{"formula": "wurtzite-structure AlN containing 2.08 at.% lithium and 4.17 at.% silicon relative to total cations", "case": "single-domain, fully relaxed Al45Si2LiN48 supercell, one special quasi-random structure", "xc": "r2SCAN meta-GGA", "remark": "not checked against measurements", "elastic constant C11 [GPa]": 400, "elastic constant C12 [GPa]": 135, "elastic constant C13 [GPa]": 103, "elastic constant C33 [GPa]": 375, "elastic constant C44 [GPa]": 122}
{"formula": "wurtzite ZnS doped with 8.33% Mg on the cation sites", "case": "single-domain, fully relaxed Zn44Mg4S48 supercell, one special quasi-random structure", "xc": "DFT-LDA", "remark": "not checked against measurements", "elastic constant C11 [GPa]": 131, "elastic constant C12 [GPa]": 64, "elastic constant C13 [GPa]": 51, "elastic constant C33 [GPa]": 155, "elastic constant C44 [GPa]": 29}
{"formula": "Pca2₁ ZrO2 with Ba on 3.12% and Nb on 6.25% of the cation sites", "case": "σ = 0, Zr29Nb2BaO64 SQS (one configuration), monodomain, direction 1 = longest axis, direction 3 = +P defined from the fluorite structure", "xc": "DFT (PBEsol)", "remark": "not checked against measurements", "elastic constant C11 [GPa]": 329, "elastic constant C22 [GPa]": 352, "elastic constant C33 [GPa]": 330, "elastic constant C23 [GPa]": 119, "elastic constant C13 [GPa]": 99, "elastic constant C12 [GPa]": 133}
{"formula": "Ge-doped wurtzite AlN with Ge on 18.8% of cation sites and charge-compensating vacancies on 6.25% of cation sites", "case": "single-domain, fully relaxed Al36Ge9N48 supercell, one special quasi-random structure", "xc": "HSE06 hybrid DFT", "remark": "not checked against measurements", "elastic constant C11 [GPa]": 357, "elastic constant C12 [GPa]": 122, "elastic constant C13 [GPa]": 96, "elastic constant C33 [GPa]": 337, "elastic constant C44 [GPa]": 107}